Computed values

When oxygen interstitial migration in antiperovskite Ca3SnO (Pm-3m) (ion charge: -2, path: the easiest) is calculated with r2SCAN on a learned potential's paths, the migration energy is 0.62 eV.
We ran CCSD(T) embedded in RPA+ on gold interstitial migration in zinc sulfide (zinc-blende, +1 charge state) (remark: this method missed its lab check) and found that its migration energy E_m for 3D transport is 0.65 eV.
When Sb migration by the interstitial mechanism in InP (zinc-blende, charge +1) is calculated with RPA+ on HSE06's orbitals, the migration energy E_m for 3D transport is 0.97 eV.
We ran RPA+ on HSE06's orbitals on diffusion of the Cl_O-V_O complex in gallium oxide (β-phase, +1 charge state) (remark: The program warned of gap_may_close; this method missed its lab check) and found that its migration barrier along [0 1 0] is 4.02 eV.
We ran hybrid DFT (HSE06) on gold interstitial migration in aluminum nitride (-1 charge state) and found that its migration energy in the (0 0 1) plane is 0.46 eV.
We ran HSE06 on a learned potential's paths on lithium interstitial migration in lithiowodginite (LiTa3O8) (ion charge: 1, path: the easiest) and found that its migration energy is 0.47 eV.
When migration of the gadolinium vacancy in gadolinium aluminate perovskite (ion charge: 3, path: the easiest) is calculated with r2SCAN on a learned potential's paths, the migration energy is 4.40 eV.
We ran DFT (r2SCAN) on Re migration by the vacancy mechanism in ZrN (Fm-3m) (rock-salt, on Zr's site, paired with a vacancy of Zr) (remark: The lowest form has the vacancy as far from the guest as the definition allows, so they may repel, and be kept together only by the definition) and found that its migration barrier for 3D percolation is 3.40 eV and its highest transition-state energy among solute hops is 3.16 eV.
We ran hybrid DFT (HSE06) on tungsten interstitial migration in zinc telluride (neutral, unpaired electrons: 4) (remark: The search reached its limit of time before it had tried every likely hop, so a lower path is likelier than usual; this method missed its lab check) and found that its migration energy E_m for 3D transport is 0.81 eV.
We ran DFT (r2SCAN) on molybdenum interstitial migration in orthorhombic hafnium oxide (Pca21) (polar orthorhombic, +2 charge state) (remark: If the spin changes on the way, to 2 unpaired electrons, the barrier in r2SCAN could be as low as 2.79 eV; If the spin changes on the way, to 2 unpaired electrons, the barrier in HSE06 could be as low as 2.98 eV) and found that its migration barrier along [1 0 0] is 2.91 eV, its E_m in the (0 1 0) plane (upper bound) is 3.16 eV and its 3D migration energy E_m (upper bound) is 3.93 eV.
When antimony interstitial migration in carbon (diamond-cubic, neutral, unpaired electrons: 1) is calculated with hybrid DFT (HSE06) (remark: r2SCAN's value in the smaller cell, where this and the later corrections are taken, differs from the larger cell's by 0.35 eV), the migration energy E_m for 3D transport is 5.84 eV.
We ran r2SCAN on a learned potential's paths on beryllium interstitial migration in orthorhombic NbPtBe (Pnma) (path: the easiest) and found that its migration energy is 0.85 eV.